Calculated properties

Compound & Space group & System & Functional & Remark & Result \\
\hline
layered perovskite Li$_{2}$SrTa$_{2}$O$_{7}$ & I4/mmm & - & r2SCAN meta-GGA & - & magnetic moment 0.00 μB/atom \\
hexagonal BaMg$_{2}$Al$_{3}$ & P6/mmm & - & DFT (PBEsol) & - & formation energy -0.14 eV/atom \\
tetragonal Li$_{3}$HgCd$_{2}$Sb$_{3}$ & I$\bar{4}$m2 & - & r2SCAN meta-GGA & - & density 6.01 g/cm³; energy above competing phases 9 meV/atom; cohesive energy 2.09 eV/atom \\
tetragonal Na$_{2}$PtH$_{2}$ & I4/mmm & - & r2SCAN meta-GGA & - & density 5.69 g/cm³; energy above competing phases 2 meV/atom; cohesive energy 2.88 eV/atom; states at Fermi level 0.05 per eV per atom \\
rhombohedral Li$_{4}$MgSeS$_{2}$ & R$\bar{3}$m & temperature: 300, bands: hse06, carriers: holes, doping: 19 & phonons at Γ and the response to a field (r2SCAN) & - & static permittivity, as AMSET was given it 10.5; polar phonon's effective energy 44 meV \\
cubic Tm$_{4}$RhHg$_{3}$ & Im$\bar{3}$m & - & r2SCAN meta-GGA & 4f moments left out & magnetic moment 0.00 μB/atom \\
rhombohedral Be$_{3}$TaBO$_{7}$ & R3m & - & r2SCAN meta-GGA & without LO-TO splitting & highest zone-center phonon 965 cm-1 \\
hexagonal Cs$_{2}$Mo$_{3}$O$_{9}$(TeO$_{3}$) & P6$_{3}$ & - & r2SCAN meta-GGA & - & magnetic moment 0.00 μB/atom \\
tetragonal ZrOs$_{2}$ & I4/mmm & - & r2SCAN meta-GGA & - & density 15.80 g/cm³; cohesive energy 7.15 eV/atom; states at Fermi level 0.906 per eV per atom \\
tetragonal HoCoIn$_{5}$ & P4/mmm & - & PBEsol, Reuss's bound at 300 K & - & Reuss bulk modulus at 300 K by PBEsol 74.3 GPa \\
monoclinic GaPN$_{2}$ & Cc & - & HSE06 hybrid DFT & - & computed least direct gap 3.75 eV; density 4.27 g/cm³; energy above competing phases 133 meV/atom \\
monoclinic PbSi$_{2}$O$_{6}$ & C2 & - & r2SCAN meta-GGA & - & magnetic moment 0.00 μB/atom \\